Relaxed structures from a DFT study of interstitial Si near the interface of SiO2 on Si3N4

They can include metastable forms and reference structures, such as a clean host or a free molecule. Learned potentials proposed many of the starting structures, and made any amorphous part.

A periodic cell (H11N81O75Si98, charge +1, net moment 1 μB), relaxed in r2SCAN:
265
Lattice="11.3 0 0 0 11.3 0 0.0291 0.0511 25.4063" pbc="T T T"
O 6.3 10.141 0.136
Si 6.868 8.622 0.244
N 1.792 6.466 0.338
Si 3.216 9.729 0.316
O 10.501 10.585 0.317
O 9.006 5.892 0.365
N 10.717 7.86 0.427
Si 9.631 2.253 0.688
O 4.99 5.915 0.779
N 4.185 8.36 0.813
O 11.083 2.951 0.936
N 1.672 9.267 0.871
Si 1.149 2.015 1.056
Si 6.125 4.796 1.078
N 3.775 11.147 1.088
N 8.3 3.099 1.283
Si 3.478 3.825 1.32
Si 5.509 10.913 1.282
Si 10.011 6.612 1.413
N 6.265 1.041 1.613
O 2.558 2.531 1.66
N 5.088 3.51 1.716
N 9.261 0.868 1.819
N 6.627 7.962 1.826
Si 10.618 11.124 1.882
N 11.207 5.503 1.998
Si 1.528 6.127 1.963
Si 7.773 1.596 2.072
N 0.675 0.878 2.213
N 2.719 4.958 2.333
N 7.109 5.283 2.424
Si 5.031 8.414 2.376
Si 1.302 9.189 2.573
Si 5.517 2.158 2.724
Si 8.037 3.894 2.798
N 5.206 10.054 2.799
N 9.151 7.106 2.898
N 10.979 9.766 2.85
Si 3.757 11.018 2.886
Si 7.394 6.924 2.953
H 10.266 9.051 2.951
N 1.477 7.539 3.071
N 7.075 2.549 3.409
Si 10.982 4.61 3.451
H 3.622 6.883 3.471
N 2.383 10.178 3.508
N 4.305 1.265 3.633
N 0.882 3.42 3.738
N 9.492 3.841 3.731
N 4.403 7.483 3.689
Si 0.708 1.69 3.829
Si 2.386 4.238 3.85
H 9.721 1.856 4.085
N 10.462 1.274 4.442
Si 9.659 6.714 4.537
N 11.162 5.99 4.639
N 6.826 7.377 4.583
N 2.418 5.665 4.733
Si 1.342 6.915 4.722
N 1.957 1.135 4.906
N 3.437 3.519 4.994
Si 3.523 1.856 5.108
N 8.438 5.545 5.113
Si 1.892 10.708 5.095
H 7.411 2.45 5.201
Si 5.243 7.204 5.159
Si 9.029 4.009 5.451
N 0.325 10.398 5.667
Si 10.278 0.299 5.773
Si 7.787 6.835 5.926
N 9.268 7.769 5.853
N 8.063 2.697 5.957
Si 3.31 4.982 5.962
N 4.869 5.661 6.025
N 1.85 7.696 6.212
N 3.073 10.137 6.237
N 8.916 10.672 6.272
H 10.862 4.979 6.355
H 5.557 10.669 6.412
N 10.181 4.285 6.643
N 5.064 8.269 6.559
N 4.175 1.527 6.688
Si 3.353 8.517 6.795
Si 9.293 9.075 6.897
Si 4.286 11.122 6.965
N 10.737 0.847 7.306
N 2.28 5.165 7.376
Si 5.793 5.265 7.437
N 7.006 6.546 7.405
Si 0.36 10.633 7.373
Si 7.467 2.482 7.546
N 6.062 3.537 7.652
Si 1.824 6.788 7.74
Si 7.981 10.89 7.747
N 7.697 9.155 7.755
N 6.798 0.863 7.922
Si 6.33 8.129 7.856
N 10.762 9.283 7.954
Si 4.675 2.544 8.087
N 1.632 0.2 8.152
Si 10.252 3.79 8.237
N 0.586 3.152 8.272
N 3.162 7.687 8.328
Si 0.531 1.489 8.402
N 8.926 2.712 8.502
Si 1.956 4.057 8.631
N 4.221 10.835 8.698
N 3.265 3.083 8.887
N 4.901 5.537 8.858
N 0.583 6.946 8.949
Si 5.665 0.367 9.239
N 8.883 11.165 9.188
Si 0.239 8.601 9.302
Si 4.293 7.013 9.441
Si 2.601 10.958 9.435
N 5.616 8.14 9.472
Si 9.403 1.466 9.584
N 10.216 4.849 9.589
H 5.28 4.982 9.618
N 5.1 1.855 9.717
N 1.698 9.541 9.88
N 11.087 1.272 9.97
H 9.35 4.849 10.108
N 1.698 4.819 10.172
Si 0.238 5.732 10.204
N 6.47 10.646 10.306
Si 3.568 2.29 10.416
N 2.416 0.987 10.68
Si 8.057 11.179 10.673
Si 5.867 9.137 10.843
N 10.896 8.687 10.893
N 8.43 1.585 10.979
N 3.847 6.499 11.04
H 8.783 7.05 11.056
Si 0.653 0.867 11.363
Si 2.914 5.025 11.352
Si 1.162 9.216 11.472
N 3.666 3.479 11.718
N 11.159 6.25 11.844
Si 9.968 7.543 11.768
O 7.036 8.746 11.945
N 4.465 9.182 11.917
N 8.707 10.765 12.239
Si 3.754 7.649 12.316
N 0.926 10.684 12.282
N 2.026 8.025 12.432
Si 9.071 1.183 12.487
N 10.778 1.617 12.595
O 2.223 5.414 12.791
O 5.624 4.752 12.925
Si 1.139 6.614 12.94
Si 7.434 9.955 13.002
N 6.083 11.081 13.042
Si 4.544 3.551 13.232
N 9.633 8.176 13.328
Si 4.611 10.251 13.316
H 10.179 9.018 13.493
O 3.254 11.116 13.543
O 5.401 2.259 13.625
O 8.037 1.654 13.678
N 4.665 7.06 13.754
Si 1.686 10.757 13.796
Si 6.025 5.983 13.9
O 7.474 6.771 13.909
Si 6.508 1.158 13.968
Si 0.088 1.901 14.131
O 1.108 3.158 14.271
O 0.818 6.867 14.532
Si 8.43 7.971 14.519
O 0.96 0.626 14.614
O 3.594 3.762 14.612
O 1.433 9.458 14.702
N 7.583 9.464 14.656
N 4.862 9.56 14.908
O 10.222 2.133 15.209
Si 4.517 7.935 15.236
O 6.209 5.176 15.313
Si 2.268 3.256 15.386
Si 1.5 8.037 15.447
O 6.395 0.547 15.487
Si 6.299 10.206 15.639
O 3.031 7.664 15.791
O 9.13 7.79 15.973
O 2.451 1.886 16.25
O 5.585 7.39 16.364
O 1.563 4.377 16.543
Si 6.329 5.977 16.704
Si 10.22 1.915 16.795
O 10.455 5.789 16.868
O 0.816 8.222 16.898
O 8.747 1.453 17.178
O 0.117 0.962 17.272
Si 9.271 6.84 17.258
O 6.191 9.958 17.253
Si 1.722 0.884 17.373
Si 0.098 4.627 17.388
O 7.805 6.141 17.36
O 10.526 3.322 17.536
O 1.992 10.566 17.467
O 5.5 5.071 17.725
Si 2.739 5.232 18.01
Si 1.225 9.255 18.096
O 4.787 2.709 18.37
Si 7.992 1.743 18.572
O 7.349 3.237 18.599
Si 5.85 10.74 18.637
O 2.303 1.576 18.721
Si 5.861 3.867 18.742
O 9.691 7.519 18.676
O 11.106 9.722 18.728
O 4.381 0.112 18.776
O 6.827 0.694 18.765
O 0.75 5.009 18.842
Si 3.871 1.61 19.137
O 2.107 8.422 19.204
Si 10.001 8.868 19.558
O 9.09 1.462 19.711
O 8.581 9.59 19.781
O 6.052 9.802 19.947
O 5.756 4.616 20.163
O 3.83 6.546 20.212
Si 0.753 4.945 20.542
Si 2.512 7.493 20.488
O 3.951 2.105 20.671
O 1.855 3.798 20.752
O 1.303 6.437 20.867
Si 7.388 9.832 20.874
Si 4.863 5.6 21.09
O 10.644 8.747 21.051
O 10.637 4.531 21.231
Si 8.983 0.975 21.255
Si 3.165 3.22 21.53
O 7.674 11.32 21.504
O 10.258 0.059 21.623
O 2.892 8.444 21.735
O 8.954 2.405 22.021
O 4.017 4.529 21.966
O 5.806 6.545 21.961
O 7.303 8.7 22.023
Si 10.86 9.956 22.152
O 1.139 10.267 22.368
Si 10.037 3.539 22.451
O 2.677 2.439 22.825
O 11.304 2.684 22.942
Si 6.823 7.398 22.887
Si 2.198 9.207 22.981
O 8.098 6.472 23.273
O 10.138 9.447 23.495
Si 1.409 2.931 23.675
O 9.347 4.332 23.678
O 1.455 4.618 23.71
O 1.275 8.14 23.786
O 3.673 6.54 23.991
O 3.235 9.825 24.065
Si 8.335 5.354 24.44
N 6.108 7.781 24.39
Si 2.534 5.501 24.573
H 9.545 1.825 24.718
O 1.477 1.87 24.895
O 6.918 4.759 25.008
Si 4.697 7.164 25.131
Si 9.958 9.262 25.09
O 3.337 4.226 25.174
O 8.438 8.875 25.335
Si 1.071 7.987 25.383

A periodic cell (H11N81O75Si98, charge +2), relaxed in r2SCAN:
265
Lattice="11.3 0 0 0 11.3 0 0.0291 0.0511 25.4063" pbc="T T T"
O 6.293 10.142 0.131
Si 6.865 8.627 0.249
N 1.78 6.462 0.327
Si 3.215 9.728 0.315
O 10.497 10.593 0.318
O 8.996 5.906 0.368
N 10.712 7.862 0.426
Si 9.627 2.254 0.69
O 4.98 5.906 0.765
N 4.181 8.357 0.81
O 11.086 2.949 0.915
N 1.668 9.267 0.863
Si 1.15 2.015 1.063
Si 6.121 4.795 1.078
N 3.771 11.148 1.083
N 8.298 3.105 1.28
Si 3.472 3.826 1.318
Si 5.506 10.916 1.28
Si 10.006 6.617 1.42
N 6.262 1.044 1.607
O 2.558 2.531 1.665
N 5.083 3.51 1.706
N 9.258 0.873 1.818
N 6.621 7.961 1.825
Si 10.613 11.129 1.887
N 11.201 5.502 1.994
Si 1.522 6.127 1.958
Si 7.768 1.601 2.069
N 0.671 0.88 2.214
N 2.715 4.961 2.327
N 7.104 5.286 2.421
Si 5.026 8.415 2.378
Si 1.298 9.19 2.57
Si 5.513 2.158 2.72
Si 8.033 3.897 2.797
N 10.975 9.767 2.847
N 5.202 10.056 2.795
N 9.146 7.11 2.899
Si 3.752 11.02 2.884
Si 7.39 6.925 2.955
H 10.261 9.054 2.957
N 1.472 7.539 3.063
N 7.07 2.553 3.404
Si 10.978 4.612 3.451
H 3.618 6.884 3.47
N 2.379 10.18 3.504
N 4.301 1.266 3.628
N 0.878 3.422 3.733
N 9.489 3.841 3.728
N 4.398 7.484 3.688
Si 0.704 1.693 3.832
Si 2.383 4.24 3.846
H 9.718 1.861 4.087
N 10.457 1.274 4.439
Si 9.655 6.715 4.538
N 11.159 5.992 4.636
N 6.822 7.378 4.583
N 2.415 5.667 4.727
Si 1.339 6.917 4.718
N 1.954 1.136 4.904
N 3.433 3.521 4.99
Si 3.52 1.858 5.103
N 8.432 5.546 5.109
Si 1.888 10.709 5.092
H 7.407 2.45 5.198
Si 5.239 7.205 5.158
Si 9.024 4.01 5.449
N 0.322 10.398 5.665
Si 10.274 0.298 5.77
Si 7.782 6.834 5.925
N 9.265 7.766 5.855
N 8.06 2.696 5.953
Si 3.306 4.984 5.957
N 4.864 5.663 6.024
N 1.845 7.697 6.208
N 3.071 10.138 6.232
N 8.914 10.67 6.268
H 10.857 4.984 6.353
H 5.558 10.668 6.407
N 10.176 4.29 6.641
N 5.06 8.27 6.559
N 4.174 1.526 6.682
Si 3.349 8.519 6.791
Si 9.29 9.074 6.896
Si 4.286 11.122 6.958
N 10.733 0.846 7.304
N 2.275 5.168 7.372
Si 5.788 5.267 7.435
N 7.002 6.546 7.405
Si 0.357 10.632 7.369
Si 7.464 2.484 7.542
N 6.059 3.539 7.649
Si 1.819 6.791 7.736
Si 7.978 10.89 7.739
N 7.694 9.156 7.755
N 6.795 0.863 7.919
Si 6.327 8.13 7.851
N 10.759 9.284 7.954
N 1.629 0.199 8.15
Si 4.673 2.545 8.076
Si 10.248 3.793 8.234
N 0.581 3.154 8.271
N 3.155 7.691 8.326
Si 0.529 1.49 8.394
N 8.922 2.714 8.498
Si 1.952 4.058 8.623
N 4.22 10.835 8.694
N 3.26 3.081 8.875
N 4.894 5.537 8.857
N 0.581 6.948 8.953
Si 5.664 0.368 9.233
N 8.882 11.165 9.181
Si 0.236 8.603 9.3
Si 4.287 7.016 9.435
Si 2.602 10.956 9.427
N 5.612 8.141 9.47
Si 9.403 1.468 9.574
N 10.213 4.847 9.59
H 5.282 4.988 9.617
N 5.098 1.857 9.711
N 1.696 9.543 9.885
N 11.086 1.273 9.967
H 9.338 4.867 10.094
N 1.694 4.816 10.169
Si 0.234 5.732 10.2
N 6.467 10.649 10.309
Si 3.567 2.29 10.399
N 2.417 0.987 10.68
Si 8.057 11.179 10.663
Si 5.866 9.138 10.836
N 10.895 8.69 10.897
N 8.43 1.585 10.973
N 3.84 6.506 11.04
H 8.78 7.051 11.061
Si 0.662 0.866 11.349
Si 2.909 5.032 11.342
Si 1.159 9.218 11.471
N 3.674 3.487 11.699
N 11.158 6.251 11.848
Si 9.968 7.544 11.768
O 7.031 8.745 11.947
N 4.463 9.186 11.919
N 8.709 10.764 12.232
Si 3.751 7.654 12.313
N 0.927 10.687 12.289
N 2.024 8.03 12.443
Si 9.071 1.181 12.475
N 10.781 1.618 12.593
O 2.22 5.409 12.79
O 5.647 4.77 12.908
Si 1.14 6.615 12.938
Si 7.433 9.96 12.991
N 6.084 11.083 13.044
Si 4.58 3.558 13.18
N 9.64 8.18 13.333
Si 4.612 10.256 13.31
H 10.166 9.038 13.475
O 3.267 11.141 13.539
O 5.42 2.27 13.606
O 8.045 1.652 13.676
N 4.658 7.064 13.761
Si 1.704 10.764 13.787
Si 6.026 5.996 13.898
O 7.477 6.778 13.929
Si 6.515 1.161 13.959
Si 0.072 1.886 14.128
O 1.062 3.178 14.337
O 0.835 6.866 14.543
Si 8.43 7.989 14.515
O 0.986 0.643 14.619
O 3.61 3.752 14.573
O 1.484 9.475 14.72
N 7.579 9.477 14.652
N 4.85 9.565 14.913
O 10.198 2.084 15.206
Si 4.516 7.938 15.243
Si 2.32 3.189 15.32
O 6.193 5.181 15.312
Si 1.522 8.044 15.445
O 6.387 0.561 15.484
Si 6.295 10.216 15.628
O 3.039 7.637 15.835
O 9.129 7.825 15.978
O 2.523 1.864 16.227
O 5.597 7.407 16.367
O 1.591 4.298 16.668
Si 6.323 5.987 16.698
Si 10.195 1.894 16.788
O 10.48 5.861 16.906
O 0.826 8.241 16.895
O 8.752 1.387 17.207
O 6.203 9.974 17.249
O 0.161 1.05 17.296
Si 9.246 6.894 17.268
Si 1.757 0.9 17.367
Si 11.315 4.625 17.362
O 7.81 6.145 17.352
O 10.419 3.352 17.488
O 2.002 10.594 17.515
O 5.505 5.088 17.733
Si 1.23 9.259 18.102
Si 2.508 4.536 18.229
O 4.793 2.751 18.382
Si 7.992 1.733 18.588
O 7.372 3.24 18.58
Si 5.857 10.736 18.636
O 2.352 1.69 18.681
Si 5.902 3.898 18.74
O 9.676 7.546 18.691
O 11.117 9.732 18.738
O 4.376 0.113 18.765
O 6.796 0.72 18.791
O 0.82 4.88 18.822
Si 3.925 1.612 19.147
O 2.123 8.387 19.176
Si 9.998 8.895 19.573
O 9.086 1.472 19.733
O 8.582 9.627 19.783
O 6.051 9.805 19.949
O 5.782 4.622 20.17
O 3.81 6.504 20.217
Si 2.528 7.492 20.483
Si 0.773 4.941 20.637
O 3.986 2.093 20.681
O 1.953 3.838 20.697
O 1.277 6.449 20.828
Si 7.386 9.841 20.885
Si 4.887 5.607 21.098
O 10.642 8.755 21.058
O 10.659 4.5 21.247
Si 8.976 0.973 21.277
O 7.661 11.33 21.515
O 10.255 0.062 21.63
Si 3.229 3.212 21.562
O 2.886 8.442 21.726
O 5.811 6.578 21.945
O 8.948 2.403 22.043
O 4.075 4.514 21.99
O 7.318 8.707 22.025
Si 10.862 9.96 22.168
O 1.145 10.269 22.36
Si 10.032 3.518 22.495
O 2.667 2.426 22.808
O 11.318 2.678 22.947
Si 6.832 7.408 22.896
Si 2.197 9.207 22.984
O 8.098 6.464 23.264
O 10.14 9.451 23.502
Si 1.421 2.933 23.69
O 9.359 4.342 23.695
O 1.477 4.627 23.652
O 1.271 8.137 23.776
O 3.674 6.54 23.982
O 3.237 9.822 24.06
N 6.109 7.782 24.39
Si 8.328 5.362 24.451
Si 2.532 5.508 24.567
H 9.535 1.826 24.719
O 1.497 1.873 24.899
O 6.913 4.76 25.002
Si 4.696 7.165 25.13
Si 9.954 9.268 25.101
O 3.305 4.214 25.166
O 8.433 8.878 25.328
Si 1.065 7.988 25.379

A periodic cell (H11N81O75Si98, charge +2), relaxed in r2SCAN:
265
Lattice="11.3 0 0 0 11.3 0 0.0291 0.0511 25.4063" pbc="T T T"
O 6.315 10.106 0.125
N 1.813 6.391 0.303
Si 6.898 8.597 0.263
Si 3.242 9.675 0.282
O 10.54 10.55 0.285
N 10.742 7.814 0.409
O 9.051 5.82 0.464
Si 9.659 2.223 0.674
O 5.011 5.87 0.783
N 4.205 8.311 0.802
N 1.697 9.21 0.832
O 11.122 2.909 0.906
Si 1.188 1.979 1.085
Si 6.163 4.768 1.082
N 3.791 11.102 1.058
N 8.327 3.068 1.276
Si 3.52 3.781 1.343
Si 5.525 10.883 1.267
Si 10.056 6.596 1.452
N 6.289 1.004 1.607
O 2.587 2.503 1.713
N 5.132 3.476 1.725
N 9.287 0.831 1.795
N 6.652 7.935 1.839
Si 1.571 6.091 1.949
Si 10.642 11.09 1.858
N 11.251 5.481 2.017
Si 7.801 1.559 2.057
N 0.691 0.846 2.225
N 2.76 4.932 2.333
N 7.132 5.256 2.44
Si 5.047 8.383 2.371
Si 1.326 9.155 2.542
Si 5.553 2.119 2.726
Si 8.063 3.863 2.788
N 11.002 9.729 2.821
N 5.217 10.025 2.784
N 9.179 7.096 2.921
H 10.287 9.015 2.925
Si 3.77 10.99 2.867
Si 7.42 6.897 2.967
N 1.51 7.512 3.049
N 7.114 2.507 3.402
Si 11.006 4.6 3.467
H 3.646 6.851 3.472
N 2.395 10.153 3.489
N 4.328 1.233 3.629
N 0.897 3.404 3.745
N 9.51 3.835 3.728
N 4.418 7.462 3.69
Si 0.716 1.673 3.829
Si 2.405 4.216 3.845
H 9.73 1.86 4.064
N 10.461 1.268 4.425
Si 9.677 6.705 4.559
N 6.84 7.359 4.594
N 2.433 5.648 4.723
N 11.183 5.986 4.654
Si 1.366 6.904 4.707
N 1.972 1.118 4.896
N 3.455 3.503 4.994
Si 3.538 1.838 5.095
N 8.457 5.536 5.131
Si 1.9 10.691 5.073
H 7.415 2.433 5.183
Si 5.255 7.193 5.161
Si 9.034 3.991 5.438
N 0.326 10.395 5.645
Si 10.27 0.294 5.749
N 8.057 2.689 5.946
Si 7.796 6.82 5.938
N 9.274 7.76 5.869
Si 3.321 4.971 5.954
N 4.873 5.659 6.038
N 1.872 7.691 6.201
N 3.08 10.13 6.23
H 10.903 4.926 6.312
N 8.907 10.672 6.259
H 5.567 10.657 6.417
N 10.213 4.242 6.606
N 5.073 8.263 6.565
N 4.185 1.519 6.683
Si 3.365 8.514 6.793
Si 9.287 9.079 6.887
Si 4.293 11.116 6.958
N 10.731 0.851 7.28
Si 0.363 10.642 7.344
N 2.284 5.171 7.365
N 7.011 6.543 7.421
Si 7.462 2.485 7.533
Si 5.791 5.269 7.452
N 6.062 3.542 7.656
Si 1.833 6.794 7.728
Si 7.976 10.893 7.734
N 7.697 9.159 7.759
N 6.794 0.865 7.923
Si 6.336 8.129 7.855
N 10.755 9.301 7.933
N 1.636 0.217 8.117
Si 4.678 2.544 8.073
Si 10.255 3.787 8.206
N 0.593 3.16 8.268
N 3.166 7.688 8.339
Si 0.529 1.498 8.365
N 8.923 2.72 8.482
Si 1.961 4.065 8.613
N 4.221 10.837 8.698
N 3.273 3.098 8.872
N 4.904 5.542 8.884
N 0.575 6.966 8.93
Si 5.664 0.372 9.238
N 8.879 11.171 9.179
Si 0.223 8.619 9.271
Si 2.594 10.979 9.403
N 10.207 4.857 9.548
Si 4.299 7.022 9.456
N 5.623 8.149 9.485
Si 9.4 1.476 9.556
H 5.3 4.993 9.639
N 5.098 1.861 9.714
N 1.674 9.569 9.849
N 11.079 1.281 9.933
H 9.338 4.857 10.062
N 1.697 4.847 10.15
Si 0.221 5.743 10.156
N 6.469 10.663 10.327
Si 3.571 2.309 10.396
N 2.406 1.017 10.65
Si 8.065 11.2 10.666
Si 5.89 9.14 10.847
N 10.86 8.724 10.871
N 8.437 1.605 10.961
H 8.75 7.074 10.961
N 3.867 6.518 11.082
Si 0.655 0.914 11.316
Si 2.908 5.041 11.332
Si 1.123 9.259 11.427
N 3.664 3.501 11.702
Si 9.917 7.56 11.707
N 11.102 6.264 11.796
O 7.064 8.783 11.958
N 4.505 9.164 11.977
N 8.743 10.803 12.241
Si 3.696 7.682 12.335
N 1.975 8.036 12.337
N 0.965 10.728 12.253
Si 9.088 1.231 12.469
N 10.803 1.64 12.566
O 2.173 5.435 12.757
Si 1.102 6.637 12.834
O 5.53 4.834 13.028
Si 7.469 10.005 12.996
N 6.13 11.123 13.063
Si 4.48 3.582 13.245
N 9.549 8.145 13.293
Si 4.674 10.296 13.302
H 10.004 9.05 13.403
O 3.423 11.309 13.389
O 8.036 1.732 13.643
Si 1.877 10.928 13.648
O 5.385 2.324 13.668
N 4.425 7.096 13.949
Si 6.518 1.232 13.966
O 7.277 6.825 13.989
Si 0.123 1.923 14.1
Si 5.853 6.016 14.06
O 0.929 3.31 14.298
O 1.195 0.771 14.514
O 3.487 3.881 14.539
O 0.847 6.983 14.455
Si 8.342 7.972 14.5
O 1.933 9.544 14.505
N 7.574 9.504 14.652
N 4.839 9.638 14.969
O 10.241 1.774 15.176
Si 1.318 8.287 15.228
Si 2.123 3.596 15.366
Si 4.481 8.046 15.357
O 6.429 0.611 15.493
O 6.023 5.269 15.501
Si 6.343 10.279 15.647
O 9.043 7.769 15.931
O 2.364 2.279 16.3
O 2.774 7.926 16.266
O 0.258 8.858 16.306
O 1.49 4.722 16.401
O 5.376 7.447 16.578
Si 10.121 2.211 16.707
O 10.25 3.805 16.838
Si 6.232 6.043 16.9
O 10.666 6.213 17.113
O 1.604 11.068 17.075
O 8.754 1.589 17.221
Si 0.124 4.808 17.324
Si 9.23 6.952 17.294
O 6.276 9.976 17.256
Si 1.617 1.384 17.407
O 7.772 6.216 17.402
Si 0.697 9.846 17.537
O 0.056 1.671 17.597
Si 2.395 8.326 17.876
O 5.492 5.206 18.032
O 4.767 2.765 18.426
O 4.373 0.082 18.622
Si 7.987 1.798 18.616
O 7.358 3.287 18.567
O 10.822 10.029 18.576
Si 5.881 10.766 18.631
O 9.515 7.764 18.665
O 6.797 0.755 18.761
O 2.361 1.617 18.794
Si 5.877 3.868 18.86
O 0.51 4.622 18.877
Si 3.935 1.575 19.141
O 2.892 7.507 19.078
Si 9.881 9.059 19.544
O 9.012 1.461 19.801
O 8.492 9.752 19.879
O 5.989 9.866 19.979
O 5.909 4.311 20.395
Si 0.819 4.686 20.477
O 4.066 1.873 20.715
O 2.094 3.721 20.741
O 4.017 6.118 20.743
Si 2.732 7.031 20.708
O 1.342 6.221 20.795
O 10.712 8.878 20.914
Si 7.288 9.862 20.974
Si 8.916 0.969 21.35
O 10.761 4.33 21.307
Si 5.101 5.183 21.48
Si 3.263 2.969 21.604
O 2.826 8.336 21.639
O 7.597 11.324 21.648
O 10.22 0.07 21.68
O 7.212 8.614 21.996
O 8.918 2.386 22.122
Si 10.883 9.975 22.149
O 6.094 6.168 22.226
O 4.256 4.064 22.286
O 1.174 10.229 22.353
Si 10.07 3.458 22.537
O 2.565 2.145 22.76
Si 2.205 9.124 22.941
Si 6.938 7.32 22.98
O 11.266 2.546 23.092
O 8.309 6.583 23.424
O 10.168 9.379 23.46
Si 1.428 2.784 23.695
O 9.401 4.327 23.719
O 1.552 4.472 23.672
O 1.286 8.061 23.745
O 3.715 6.453 23.971
O 3.266 9.719 24.016
N 6.144 7.74 24.418
Si 8.42 5.353 24.502
Si 2.577 5.401 24.564
H 9.539 1.79 24.713
O 1.573 1.781 24.95
O 6.971 4.775 25.011
Si 4.724 7.11 25.129
Si 9.99 9.222 25.073
O 3.386 4.151 25.192
O 8.466 8.868 25.344
Si 1.096 7.919 25.352
